Sn-N bond-breaking reaction in wet etching of an oxidized tin nitride surface (modeled as the cluster SnF3-NHSn(OH)3) by aqueous HCl, 3 more waters included explicitly, 1 mol dm⁻³ etchant with its components already associated, metal first takes up the new ligand
functional: r2SCAN-D4/SMD//B3LYP-D4
remark: this method missed its lab check; the change with temperature is unreliable; rough, as its top isn't a saddle; the metal has fewer neighbors than in many solids, so may react far more easily than its film; the metal may hold too few waters; ωB97M-V's barriers on metals are below measured ones; forms with a further bridge, which can be much lower, were left out
log10 of the Eyring rate constant per bond (s⁻¹) at 80 °C and 1 M preassociated etchant: -1.8

the aqueous cleavage of the Si-Ge bond of SiH2(OH)-GeH3 (a cluster model of SiGe) by F⁻ with NH4⁺, 3 further explicit waters, etchant at 1 mol/L, its parts already together, associative path
functional: LC-ωPBE-D3(BJ)/SMD//B3LYP-D4
remark: this method missed its lab check; the change with temperature is unreliable; ωB97M-V's barriers for Ge and SiGe are far above those from measured etch rates
log10 of the Eyring rate constant per bond (s⁻¹) at 80 °C and 1 M preassociated etchant: 2.5